Q: What does SCAN+rVV10 give for VSn2PtS8 (P2/m) (remark: doubtful: it includes the strain energy of another functional's geometry)?
A: The ΔEf is -0.60 eV/atom.

Task: estimate the GGA-PBEsol result for BiAs2Te3 (P-3m1) (remark: doubtful: it includes the strain energy of another functional's geometry).
Answer: ΔEf -0.05 eV/atom

Task: estimate the r2SCAN+D3(BJ) result for C9Cl5N (P-1).
Answer: ΔEf 0.20 eV/atom

Task: estimate the SOGGA result for A15 Nb3Ir.
Answer: ΔEf -0.43 eV/atom

Task: estimate the HSE06 result for ordered Sn0.25Si0.75C2 (P3m1) (remark: doubtful: it includes the strain energy of another functional's geometry).
Answer: ΔEf 0.59 eV/atom

Q: What does LDA give for MoCu3 (Pmmn) (remark: doubtful: it includes the strain energy of another functional's geometry)?
A: The ΔEf is 0.33 eV/atom.

Q: What does HSE06 give for CdHg2Zn3Se6 (Pmm2)?
A: The ΔEf is -0.65 eV/atom.

Task: estimate the GGA-PBEsol result for Zr6RuRh (I4/mmm).
Answer: ΔEf -0.35 eV/atom

Q: What does HSE06 give for WRuNi2Ge2 (P4mm)?
A: The ΔEf is -0.05 eV/atom.

Q: What does LDA give for MnCu2B4 (Immm)?
A: The ΔEf is 0.07 eV/atom.

Q: What does PET-OMat-S (machine-learned potential) give for Sc5Ag4Al (P4/mmm)?
A: The ΔEf is -0.32 eV/atom.

Task: estimate the r²SCAN result for SrMnTeO6 (P312).
Answer: ΔEf -2.05 eV/atom